Formula & Symmetry & System & Functional & Remark & Dopant donor level below the conduction-band bottom [eV] & Defect's deepest level, from the nearer band edge [eV] \\
\hline
thallium thorium telluride (Tl4ThTe4) & C2/m, #12 & I-for-Te substitution & a hydrogen-like model (on r²SCAN's band mass) & a hydrogen-like estimate & 0.01 & 0.01 \\